With DFT (PBE), we obtain for TiPtSi (Pnma) (keeping the TiCoSi lattice) an electronic DOS in a window of about ±0.4 eV centered on the Fermi energy of 0.365 states/eV per atom.

Calculations on GeInGa3Te7 (P3m1) with LAK yield an electronic DOS in a window of about ±0.4 eV centered on the Fermi energy of 0.330 states/eV per atom.

Calculations on TiTaNb5N7 (I4mm) (at p = 2 GPa) with DFT (PBE) yield an electronic DOS in a window of about ±0.4 eV centered on the Fermi energy of 0.447 states/eV per atom.

With DFT (LDA), we obtain for NbTa2ReS8 (P3m1) an electronic DOS in a window of about ±0.4 eV centered on the Fermi energy of 0.623 states/eV per atom.

Calculations on W3VSi8 (P2/m) with DFT (PBEsol) yield an electronic DOS in a window of about ±0.4 eV centered on the Fermi energy of 0.245 states/eV per atom.

Calculations on W3MoS2Te6 (Pm) (at p = 4 GPa) with vdW-DF-cx yield an electronic DOS in a window of about ±0.4 eV centered on the Fermi energy of 0.311 states/eV per atom.

Experiment gives GeS2 (amorphous) a shear modulus of 6.06 GPa (glass, listed for glass transition range) and a Young's modulus of 20 GPa. With PBE+D3(BJ), we obtain for GeS2 (Pa-3) an electronic DOS in a window of about ±0.4 eV centered on the Fermi energy of 0.410 states/eV per atom, a Hill-averaged shear modulus GH of 22.61 GPa, a VRH Young's modulus of 62.39 GPa and a total-energy difference E − E_I-42d of 308.9 meV per atom.

With DFT (LDA), we obtain for TaNbSSe3 (P3m1) ((0001)-plane biaxial strain: +3%) (remark: doubtful) an electronic DOS in a window of about ±0.4 eV centered on the Fermi energy of 0.704 states/eV per atom.

Calculations on Co3Pt2Si10 (I4/mmm) (keeping the Co3Ni2Si10 lattice) with SCAN yield an electronic DOS in a window of about ±0.4 eV centered on the Fermi energy of 0.195 states/eV per atom.

Calculations on VSnSe4 (P2/m) (-1.5% uniaxial strain along [010]) with PBE+rVV10L yield an electronic DOS in a window of about ±0.4 eV centered on the Fermi energy of 0.575 states/eV per atom and a largest on-site spin moment of 1.055 μ_B.

Calculations on NaSb3O9 (P6/mmm) with DFT (PBE) (remark: doubtful) yield an electronic DOS in a window of about ±0.4 eV centered on the Fermi energy of 0.518 states/eV per atom.

With DFT (PBEsol), we obtain for ZrHfSi2 (Pm) an electronic DOS in a window of about ±0.4 eV centered on the Fermi energy of 0.289 states/eV per atom.

With PBE+D3(BJ), we obtain for BiTaC2 (P3m1) (keeping the BiVC2 lattice) an electronic DOS in a window of about ±0.4 eV centered on the Fermi energy of 0.339 states/eV per atom.

Calculations on MnFe3Ni3Co (Pmm2) (at p = 9 GPa) with DFT (r2SCAN) yield an electronic DOS in a window of about ±0.4 eV centered on the Fermi energy of 0.778 states/eV per atom, an electron spin polarization in an energy window around EF of -62.87 % and a largest on-site spin moment of 3.343 μ_B.

Experimentally, MnTe (NiAs type, P63/mmc) has an ordered moment of 5 μB (for Mn). With DFT (PBEsol), we obtain for MnTe (Cmcm) an electronic DOS in a window of about ±0.4 eV centered on the Fermi energy of 0.642 states/eV per atom and a largest on-site spin moment of 3.652 μ_B.

Calculations on Co3Ni5B4 (Amm2) with DFT (PBEsol) yield an electronic DOS in a window of about ±0.4 eV centered on the Fermi energy of 0.916 states/eV per atom, an electron spin polarization in an energy window around EF of -20.37 % and a largest on-site spin moment of 0.545 μ_B.